Calculated properties

1. ordered Si2.5Ge0.5N4 in Pm, #6, [010] axis strained uniaxially by -1.2%: DFT-PBEsol hole mass (harmonic mean over directions) 1.150 m_e, energy relative to the unstrained cell 2.377 meV/atom, uniaxial stress, positive in tension -5.797 GPa
2. GaAlInB5N8 in Pm, -0.75% biaxial strain in the (001) plane: revPBE hole mass (harmonic mean over directions) 0.995 m_e
3. HfSiO4 (hafnium silicate) in Fmmm, #69, biaxial ε_∥ = +2.4%, (100) plane: DFT-PBEsol (remark: doubtful) hole mass (harmonic mean over directions) 1.614 m_e, energy relative to the unstrained cell 10.10 meV/atom
4. ordered Sc0.5Al0.5N in Pna21, #33, biaxial ε_∥ = -1.5%, (100) plane: DFT (LDA) hole mass (harmonic mean over directions) 0.707 m_e
5. ordered LuIn0.5Ga0.5O3 in P-6m2, #187: DFT-PBEsol hole mass (harmonic mean over directions) 1.118 m_e, shear modulus (Hill average) 68.57 GPa, Young's modulus (Hill average) 181.8 GPa, elastic constant C11 265.6 GPa, elastic constant C12 140.4 GPa, elastic constant C13 130.7 GPa
6. SnO2 in P6222: DFT-PBEsol (remark: doubtful) hole mass (harmonic mean over directions) 6.381 m_e
7. ordered Ge2.5Sn0.5N4 in I-4, #82: DFT-r2SCAN (remark: doubtful) hole mass (harmonic mean over directions) 1.555 m_e
8. α-molybdenum(VI) oxide in Pnma, #62, [010]–[100] shear strain: +3.6%: rev-vdW-DF2 hole mass (harmonic mean over directions) 1.656 m_e, energy relative to the unstrained cell 2.016 meV/atom, shear stress 1.390 GPa